non-crystalline HfO2 with 6.7 surface OH groups per square nanometer, inhibitor layer of ethanethiol (bound by EtSH + OH* → C2H5S* + H2O), A = 1.19 nm² per cell by r2SCAN+rVV10 (remark: this method missed its lab check on layers' densities and losses; one patch of a glass that a learned potential made) => saturation coverage (until sites run out or further molecules gain over 0.5 eV less than the first) 3.3 molecules per nm²
methylated amorphous SiO2 (a model of SiOCH), with 2.8 Si-CH3 and 1.4 OH per nm², inhibitor layer of (3-aminopropyl)triethoxysilane (bound by APTES + H* → SiC7H18NO2* + C2H6O), 1.45 nm² cell by r2SCAN+rVV10 (remark: this method missed its lab check on layers' densities and losses; another form might fill its gaps; one patch of a glass that a learned potential made; the slab may have a lower form; this layer may not form) => saturation coverage (until sites run out or further molecules gain over 0.6 eV less than the first) 0.7 molecules per nm²
non-crystalline Al2O3 with 7.2 surface OH groups per square nanometer, inhibitor layer of (dimethylamino)trimethylsilane (bound by SiMe3(NMe2) + H* → SiC3H9* + C2H7N), A = 1.11 nm² per cell by r2SCAN+rVV10 (remark: this method missed its lab check on layers' densities and losses; one patch of a glass that a learned potential made; the slab has a lower form) => saturation coverage (until sites run out or further molecules gain over 0.5 eV less than the first) 2.7 molecules per nm²